Relaxed structures from a DFT study of the reaction H(g) + CH3* → CH2* + H2(g) (abstraction by a radical) at a surface Si atom on otherwise H-covered 3C-SiC(001)-2×1

They can include metastable forms and reference structures, such as a clean host or a free molecule. Learned potentials proposed many of the starting structures, and made any amorphous part.

A slab (C49H35Si64, net moment 1 μB), relaxed in r2SCAN+rVV10 with the first 48 atoms held:
148
Lattice="12.311 0 0 0 12.311 0 0 0 25" pbc="T T F"
H 1.539 1.739 6
H 4.617 1.739 6
H 7.694 1.739 6
H 10.772 1.739 6
H 1.539 4.416 6
H 4.617 4.416 6
H 7.694 4.416 6
H 10.772 4.416 6
H 1.539 7.895 6
H 4.617 7.895 6
H 7.694 7.895 6
H 10.772 7.895 6
H 1.539 10.572 6
H 4.617 10.572 6
H 7.694 10.572 6
H 10.772 10.572 6
Si 1.539 1.21 7.393
Si 4.617 1.21 7.393
Si 7.694 1.21 7.393
Si 10.772 1.21 7.393
Si 1.539 4.946 7.393
Si 4.617 4.946 7.393
Si 7.694 4.946 7.393
Si 10.772 4.946 7.393
Si 1.539 7.365 7.393
Si 4.617 7.365 7.393
Si 7.694 7.365 7.393
Si 10.772 7.365 7.393
Si 1.539 11.101 7.393
Si 4.617 11.101 7.393
Si 7.694 11.101 7.393
Si 10.772 11.101 7.393
C 0 1.539 8.399
C 3.078 1.539 8.399
C 6.156 1.539 8.399
C 9.233 1.539 8.399
C 0 4.617 8.399
C 3.078 4.617 8.399
C 6.156 4.617 8.399
C 9.233 4.617 8.399
C 0 7.694 8.399
C 3.078 7.694 8.399
C 6.156 7.694 8.399
C 9.233 7.694 8.399
C 0 10.772 8.399
C 3.078 10.772 8.399
C 6.156 10.772 8.399
C 9.233 10.772 8.399
Si 3.09 0 9.525
Si 6.145 0 9.527
Si 9.245 0.001 9.526
Si 12.3 0 9.525
Si 3.09 3.078 9.455
Si 6.144 3.078 9.457
Si 9.243 3.078 9.456
Si 12.3 3.077 9.453
Si 3.091 6.156 9.528
Si 6.144 6.155 9.53
Si 9.242 6.155 9.53
Si 12.298 6.156 9.525
Si 3.091 9.233 9.457
Si 6.144 9.233 9.458
Si 9.243 9.233 9.457
Si 12.299 9.234 9.455
C 1.539 3.076 10.53
C 7.692 3.081 10.537
C 1.539 9.234 10.532
C 7.693 9.231 10.537
C 1.54 -0.001 10.575
C 4.616 0 10.626
C 7.696 0.004 10.575
C 10.774 0 10.625
C 4.617 3.08 10.587
C 10.774 3.075 10.579
C 1.538 6.156 10.573
C 4.618 6.156 10.632
C 7.692 6.153 10.587
C 10.772 6.156 10.625
C 4.617 9.232 10.589
C 10.773 9.236 10.582
Si 1.539 1.551 11.62
Si 7.695 1.558 11.625
Si 1.537 4.602 11.617
Si 7.689 4.599 11.638
Si 1.537 7.708 11.62
Si 7.69 7.706 11.636
Si 1.54 10.759 11.622
Si 7.696 10.762 11.621
Si 4.615 1.553 11.714
Si 10.775 1.552 11.712
Si 4.618 4.605 11.72
Si 10.773 4.6 11.705
Si 4.62 7.706 11.727
Si 10.771 7.711 11.711
Si 4.619 10.76 11.717
Si 10.772 10.76 11.715
C 0.021 1.545 12.757
C 3.058 1.545 12.758
C 6.175 1.549 12.756
C 9.217 1.548 12.755
C 0.016 4.606 12.75
C 3.053 4.609 12.754
C 6.165 4.618 12.785
C 9.225 4.606 12.754
C 0.017 7.704 12.753
C 3.054 7.7 12.759
C 6.171 7.697 12.782
C 9.221 7.706 12.754
C 0.021 10.766 12.758
C 3.059 10.765 12.76
C 6.179 10.772 12.755
C 9.215 10.769 12.758
Si 0.348 0 13.787
Si 2.73 0 13.788
Si 6.506 0.005 13.786
Si 8.887 0.005 13.787
Si 0.347 3.078 13.799
Si 2.728 3.078 13.8
Si 6.482 3.091 13.818
Si 8.92 3.097 13.814
Si 0.336 6.155 13.775
Si 2.706 6.152 13.774
Si 6.525 6.157 13.842
Si 8.888 6.153 13.779
Si 0.346 9.232 13.802
Si 2.728 9.232 13.804
Si 6.508 9.244 13.804
Si 8.889 9.234 13.802
H 7.708 4.11 14.746
H 3.439 0.002 15.094
H 5.796 0.001 15.092
H 9.594 0.003 15.093
H 11.95 0.002 15.092
H 5.79 2.962 15.121
H 9.634 2.993 15.107
H 3.452 3.086 15.098
H 11.942 3.081 15.1
H 3.36 6.139 15.101
H 9.591 6.158 15.089
H 11.945 6.152 15.084
H 3.446 9.226 15.105
H 9.604 9.237 15.104
H 11.941 9.231 15.104
H 5.799 9.289 15.108
C 5.874 6.206 15.608
H 5.193 7.04 15.774
H 5.352 5.286 15.874
H 6.723 6.316 16.286

A slab (C49H33Si64, net moment 1 μB), relaxed in r2SCAN+rVV10 with the first 48 atoms held:
146
Lattice="12.311 0 0 0 12.311 0 0 0 25" pbc="T T F"
H 1.539 1.739 6
H 4.617 1.739 6
H 7.694 1.739 6
H 10.772 1.739 6
H 1.539 4.416 6
H 4.617 4.416 6
H 7.694 4.416 6
H 10.772 4.416 6
H 1.539 7.895 6
H 4.617 7.895 6
H 7.694 7.895 6
H 10.772 7.895 6
H 1.539 10.572 6
H 4.617 10.572 6
H 7.694 10.572 6
H 10.772 10.572 6
Si 1.539 1.21 7.393
Si 4.617 1.21 7.393
Si 7.694 1.21 7.393
Si 10.772 1.21 7.393
Si 1.539 4.946 7.393
Si 4.617 4.946 7.393
Si 7.694 4.946 7.393
Si 10.772 4.946 7.393
Si 1.539 7.365 7.393
Si 4.617 7.365 7.393
Si 7.694 7.365 7.393
Si 10.772 7.365 7.393
Si 1.539 11.101 7.393
Si 4.617 11.101 7.393
Si 7.694 11.101 7.393
Si 10.772 11.101 7.393
C 0 1.539 8.399
C 3.078 1.539 8.399
C 6.156 1.539 8.399
C 9.233 1.539 8.399
C 0 4.617 8.399
C 3.078 4.617 8.399
C 6.156 4.617 8.399
C 9.233 4.617 8.399
C 0 7.694 8.399
C 3.078 7.694 8.399
C 6.156 7.694 8.399
C 9.233 7.694 8.399
C 0 10.772 8.399
C 3.078 10.772 8.399
C 6.156 10.772 8.399
C 9.233 10.772 8.399
Si 3.09 0 9.526
Si 6.144 0 9.526
Si 9.246 0 9.525
Si 12.3 0 9.526
Si 3.09 3.078 9.457
Si 6.144 3.078 9.457
Si 9.244 3.078 9.456
Si 12.3 3.078 9.456
Si 3.09 6.155 9.527
Si 6.143 6.155 9.528
Si 9.244 6.156 9.527
Si 12.298 6.155 9.526
Si 3.09 9.233 9.457
Si 6.144 9.233 9.457
Si 9.244 9.233 9.456
Si 12.3 9.233 9.456
C 1.539 3.078 10.534
C 7.694 3.079 10.534
C 1.539 9.233 10.534
C 7.694 9.232 10.534
C 1.54 0 10.576
C 4.616 0 10.627
C 7.696 0 10.572
C 10.773 0 10.627
C 4.617 3.079 10.588
C 10.772 3.077 10.585
C 1.539 6.156 10.575
C 4.617 6.155 10.63
C 7.693 6.156 10.578
C 10.771 6.156 10.628
C 4.617 9.232 10.588
C 10.772 9.234 10.585
Si 1.54 1.552 11.623
Si 7.696 1.551 11.62
Si 1.538 4.604 11.623
Si 7.692 4.604 11.628
Si 1.538 7.707 11.623
Si 7.692 7.707 11.628
Si 1.54 10.759 11.623
Si 7.696 10.76 11.62
Si 4.617 1.551 11.716
Si 10.773 1.551 11.716
Si 4.617 4.605 11.721
Si 10.772 4.602 11.715
Si 4.617 7.706 11.722
Si 10.772 7.709 11.715
Si 4.617 10.76 11.716
Si 10.773 10.76 11.716
C 0.021 1.545 12.759
C 3.059 1.546 12.761
C 6.178 1.543 12.753
C 9.214 1.545 12.758
C 0.017 4.608 12.757
C 3.056 4.611 12.761
C 6.174 4.61 12.769
C 9.214 4.607 12.758
C 0.018 7.703 12.757
C 3.056 7.7 12.761
C 6.174 7.701 12.769
C 9.215 7.704 12.758
C 0.02 10.766 12.759
C 3.059 10.765 12.76
C 6.178 10.768 12.753
C 9.214 10.766 12.758
Si 0.348 0 13.788
Si 2.73 0 13.789
Si 6.505 0 13.784
Si 8.886 0 13.787
Si 0.347 3.078 13.804
Si 2.729 3.079 13.805
Si 6.505 3.069 13.802
Si 8.887 3.076 13.804
Si 0.341 6.156 13.783
Si 2.718 6.156 13.787
Si 6.491 6.156 13.809
Si 8.888 6.156 13.78
Si 0.347 9.233 13.804
Si 2.729 9.232 13.805
Si 6.506 9.242 13.802
Si 8.886 9.235 13.804
H 3.438 0 15.095
H 5.793 0 15.088
H 9.594 0 15.093
H 11.951 0 15.094
H 5.787 3.03 15.1
H 3.444 3.081 15.108
H 9.603 3.075 15.106
H 11.943 3.078 15.106
H 3.406 6.156 15.106
H 9.589 6.155 15.09
H 11.946 6.156 15.09
H 3.445 9.23 15.107
H 9.602 9.236 15.106
H 11.942 9.233 15.105
H 5.788 9.28 15.1
C 5.758 6.154 15.474
H 5.582 5.239 16.029
H 5.604 7.065 16.041
